Calculated properties

## IrCu2 (P-3m1)
r²SCAN results
DOS at the Fermi level: 0.65 per eV per atom